Computed values

Within HSE06 ΔSCF on r²SCAN+rVV10 geometries, a surface Hf atom (bonded to 6 O, and to N of the adsorbate; 3.2 Å below the adsorbate-free surface's top heavy atom) beside intact adsorbed NMe3 on amorphous HfO2 with 6.7 OH per nm² (coverage 0.84 per nm²) (remark: its lab check passed, but had no case like this; one small patch, and a learned potential made the glass; its calibration, in a metal, may not carry over; less sure for a transition metal in a compound) is found to have a Hf 4f7/2 binding energy (referenced to the vacuum level of the adsorbate-free surface, calibrated to one measured line) of 20.77 eV.